DFT results

1. AlN (space group P63mc), recoiling Al atom, wurtzite structure, bonded to 4 N, 192-atom cell at 0 K, kicked along [-0.52 1 -0.48 0.13], 41° from pointing at a bonded neighbour, on a line that passes 0.4 Å from the Al atom 3.1 Å ahead, one trajectory after a recoil of 61.6 eV: r²SCAN molecular dynamics PKA displacement at t = 36.14 fs 3.30 Å, PKA displacement at t = 54.12 fs 3.47 Å, PKA displacement at t = 80.07 fs 3.66 Å, PKA displacement at t = 121.36 fs 3.88 Å, PKA displacement at t = 182.47 fs 3.72 Å, PKA displacement at t = 271.26 fs 4.21 Å
2. α-cristobalite SiO$_2$(101) with 4.9 OCH$_3$ per nm², one impact of a neutral 25 eV Ar atom, normal incidence, trajectory passing 2.00 Å from a H atom 1.9 Å above the top and 1.51 Å from a H atom 0.6 Å above the top, slab at 0 K, depth measured down from the host's highest atom, negative above it: r²SCAN molecular dynamics (remark: the total energy wasn't well conserved; one trajectory, not a mean) kinetic energy carried by the projectile 37.5 fs into the trajectory 20.02 eV, kinetic energy carried by the projectile 44 fs into the trajectory 19.09 eV, kinetic energy carried by the projectile 66.1 fs into the trajectory 12.20 eV, kinetic energy carried by the projectile 93 fs into the trajectory 7.53 eV, kinetic energy carried by the projectile 103.2 fs into the trajectory 2.13 eV, kinetic energy carried by the projectile 171.6 fs into the trajectory 1.03 eV
3. Co(CH$_2$CHCH$_2$)(CO)$_3$* → Co(CH$_2$CHCH$_2$)(CO)$_2$* + CO* on H-precovered (15.4 nm⁻²) Co/Si-terminated CoSi(100), surface cell area 1.56 nm²: r²SCAN+rVV10//rev-vdW-DF2 (remark: the same calculation in rev-vdW-DF2 missed its lab check on clean surfaces' barriers; an adsorbed state may be short-lived; the slab's lower magnetic state isn't used) forward barrier E$_a$,fwd, referenced to the adsorbed reactant 0.49 eV
4. m-zirconia, silicon-lanthanum pair (SiZr–LaZr), charge 0, spin 1/2, about C1 symmetry, nucleus: Zr with 7 O at 2.06 to 2.28 Å, 2.19 Å from the atom with the most spin: HSE06 (remark: a lower, rearranged state exists; the isotropic part is numerically unsure by about 3 MHz; the isotropic part lacks core polarization) ⁹¹Zr isotropic hyperfine coupling constant 7.04 MHz
5. sapphire (alumina), interstitial copper atom ($\mathrm{Cu_{i}}$), total magnetic moment 2 μB for q = +3 and 1 μB for q = +2: HISS (remark: such barriers missed their lab check, and real ones can be far lower) hole capture barrier E$_b$ (classical, CCD, initial charge state q = +2) 0.01 eV, Marcus hole-capture barrier, q = +2 0.01 eV
6. diamond cubic Si (space group Fd-3m), Ge on Si's site next to Te on Si's site, charge +1, spin 1/2, about C3v symmetry, nucleus: Si with 4 Si at 2.35 to 2.36 Å, 3.61 Å from the atom with the most spin, mean of 3 alike: PBEsol on HSE06 geometries (remark: probably depends on the cell's size; sensitive to the k-mesh) site spin magnetisation (Voronoi-cell integration) 0.008 electrons
7. aqueous cleavage of the Si-Si bond of SiF$_2$-Si on an edge of a ten-atom silicon cage capped with H, as on a (100) face (a cluster model of silicon), by OH⁻ with N(CH$_3$)$_4$⁺, 1 M pre-complexed etchant, +3 explicit H2O, associative route: PBE0-D3(BJ)/SMD//B3LYP-D4 (remark: this method missed its lab check; no saddle was found, so a constrained structure stands in for it) G$_{rel}$ of the Si–O bond-forming, H-transfer transition state TS1 (25 °C, zero at separated reactants) 40.8 kJ/mol
8. MgO (magnesium oxide), copper replacing magnesium (CuMg), charge 0, spin 1/2, about D4h symmetry, nucleus: O with 1 Cu at 2.03 Å and 5 Mg at 2.11 to 2.17 Å, 2.03 Å from the atom with the most spin, mean of 2 alike: r²SCAN on HSE06 geometries (remark: in a test radical the isotropic part was over 25% off the all-electron value) isotropic hyperfine parameter a for ¹⁷O -43.0 MHz, anisotropic part b of the ¹⁷O hyperfine interaction (A∥ = a$_{iso}$ + 2b) -16.1 MHz